gaseous [Cu(iPr-amd)]2, name: (N,N'-diisopropylacetamidinato)copper dimer | ωB97X-D3(BJ) | Hirshfeld charge on each Cu atom 0.28 e | Hirshfeld charge on each N,N'-diisopropylacetamidinato ligand -0.28 e